## the reaction Ru(acac)2(CO)2* → Ru(CH3C(O)CHC(CH2)O)(acac)(CO)2* + H* on Ru(10-15) precovered with 4.1 CH3 per nm², 1.69 nm² cell, acac: acetylacetonate
harmonic transition-state theory on RPBE//rev-vdW-DF2 results
remark: any barrier to entering the layer is left out; may be too fast, as any rise to the separated fragments isn't counted
log10 of the reactive sticking probability at 300 °C, assuming no blocking by the layer: -34.9

## the reaction HCOOH* → CHOH* + O* on Mo(110) precovered with 10.7 CO per nm², 1.12 nm² cell
harmonic transition-state theory on optB88-vdW//rev-vdW-DF2 results
remark: the same calculation in rev-vdW-DF2 missed its lab check on clean surfaces' barriers; any barrier to entering the layer is left out
log10 of the reactive sticking probability at 300 °C, assuming no blocking by the layer: -6.5

## surface reaction *HCl → *Cl + *H on the Rh(211) surface already carrying 5.6 chlorine atoms per nm², lateral cell area: 1.07 nm²
harmonic transition-state theory on r²SCAN+rVV10//rev-vdW-DF2 results
remark: the same calculation in rev-vdW-DF2 missed its lab check on clean surfaces' barriers; any barrier to entering the layer is left out; the slab's lower magnetic state isn't used
log10 of the reactive sticking probability at 300 °C, assuming no blocking by the layer: 0.0

## dissociation step *Ir(CH2CHCH2)(CO)3 → *Ir(CO)3 + *CH2CHCH2 on H/Ir(211) with 5.5 H atoms per nm² already on the surface, lateral cell area: 1.82 nm²
harmonic transition-state theory on r²SCAN+rVV10//rev-vdW-DF2 results
remark: the same calculation in rev-vdW-DF2 missed its lab check on clean surfaces' barriers; the barrier may be far too high, as the path may not begin at the reactant's lowest pose; may be too fast, as any rise to the separated fragments isn't counted
log10 of the reactive sticking probability at 300 °C, assuming no blocking by the layer: 0.0